DFT results

Sc4Ir2PdZn [R-3m], neutral Pd-on-Zn antisite, 32-atom cell by r²SCAN+SOC => density of states within about 0.4 eV of the Fermi level 0.487 states/eV per atom
Au1 Ba2 Sr6 [Fm-3m] by r²SCAN => lattice constant a 12.46 Å